formula	symmetry	functional	result
rhombohedral perovskite CsGeCl3	-	G0W0 with the Wannier-Mott model (from r²SCAN)	lowest G₀W₀-BSE excitation energy at Q = 0 3.23 eV
trigonal CaMg2P2 (calcium magnesium phosphide)	No. 164	G0W0 with the Bethe-Salpeter equation (from r²SCAN)	lowest G₀W₀-BSE excitation energy at Q = 0 3.39 eV; theoretical exciton binding energy included in the optical gap 0.23 eV
cubic InCsSiF6	No. 216	G0W0 with the Bethe-Salpeter equation (from r²SCAN)	lowest G₀W₀-BSE excitation energy at Q = 0 7.01 eV; theoretical exciton binding energy included in the optical gap 1.56 eV
tetragonal CaLa2Te4 (calcium lanthanum telluride)	No. 122	G0W0 with the Wannier-Mott model (from r²SCAN)	lowest G₀W₀-BSE excitation energy at Q = 0 2.21 eV
monoclinic Sc3Ga5O12 (scandium gallium oxide)	No. 4	G0W0 with the Wannier-Mott model (from r²SCAN)	lowest G₀W₀-BSE excitation energy at Q = 0 5.53 eV
rhombohedral RbNbO3 (rubidium niobium oxide)	No. 160	G0W0 with the Bethe-Salpeter equation (from r²SCAN)	lowest G₀W₀-BSE excitation energy at Q = 0 4.44 eV; theoretical exciton binding energy included in the optical gap 0.75 eV
BiAgCs2Cl6 double perovskite	-	G0W0 with the Bethe-Salpeter equation (from r²SCAN)	lowest G₀W₀-BSE excitation energy at Q = 0 3.86 eV; theoretical exciton binding energy included in the optical gap 0.64 eV
cubic GaBa2SbO6	No. 225	G0W0 with the Wannier-Mott model (from r²SCAN)	lowest G₀W₀-BSE excitation energy at Q = 0 2.46 eV
orthorhombic PdNa2P2O7	No. 44	G0W0 with the Bethe-Salpeter equation (from r²SCAN)	lowest G₀W₀-BSE excitation energy at Q = 0 2.27 eV; lowest singlet exciton binding energy based on G0W0 quasiparticle energies 2.61 eV
cubic ZnBa2TeO6	No. 225	G0W0 with the Wannier-Mott model (from r²SCAN)	lowest G₀W₀-BSE excitation energy at Q = 0 3.07 eV